First-principles data

## tritin tetroxide (space group P2_1/c), 2D form, 1-layer
rev-vdW-DF2 results
average electron effective mass: 0.72 m₀